First-principles data

r2SCAN gives monoclinic TlHPO$_{3}$ (P2$_{1}$/c, monoclinic) a mean atoms-in-molecules (AIM) basin volume for Tl of 31.1 Å^3, a mean atoms-in-molecules (AIM) basin volume for H of 1.3 Å^3, a mean atoms-in-molecules (AIM) basin volume for P of 5.6 Å^3 and a mean atoms-in-molecules (AIM) basin volume for O of 17.5 Å^3.